Calculated properties

HfZrSnSe₆, 2D slab, +3% biaxial strain in its plane by GGA-PBEsol → CBM depth below vacuum 5.45 eV